Computed values

DFT-LDA gives C10H6Br2AuI4N2 (P-1, #2) (remark: doubtful: it includes the strain energy of another functional's geometry) a ΔH_f of -0.03 eV/atom.

MACE-MPA-0 (machine-learned potential) gives UAu2B2C (I4/mmm, #139) a ΔH_f of 0.06 eV/atom.

HSE06+D3(BJ) predicts that Nb2Re2S5Te3 (P3m1, #156) (remark: doubtful: it includes the strain energy of another functional's geometry) has a ΔH_f of -0.62 eV/atom.

DFT (PBEsol) predicts that GeSn3TeSe3 (Immm, #71) has a ΔH_f of -0.34 eV/atom.

HSE06 hybrid DFT gives YRu2AsP (I4mm, #107) (remark: doubtful: it includes the strain energy of another functional's geometry) a ΔH_f of -1.10 eV/atom.

r2SCAN meta-GGA gives Co4Pd (R-3m, #166) a ΔH_f of 0.06 eV/atom.

BEEF-vdW predicts that Sr2PdGa3 (P63/mmc, #194) has a ΔH_f of -0.53 eV/atom.

r2SCAN meta-GGA gives SrCuSe2 (P4/mmm, #123) a ΔH_f of -1.14 eV/atom.

vdW-DF3-opt1 predicts that SnGeS3 (P-31m, #162) (remark: doubtful: it includes the strain energy of another functional's geometry) has a ΔH_f of -0.41 eV/atom.

SevenNet-l3i5 (machine-learned potential) gives Lu2NO (R-3m, #166) a ΔH_f of -2.46 eV/atom.

r²SCAN+D3(BJ) gives ZrSn2Se6 (P-31m) a ΔH_f of -0.75 eV/atom.

DFT-LDA gives KBi2NbO6 (R3) a ΔH_f of -2.09 eV/atom.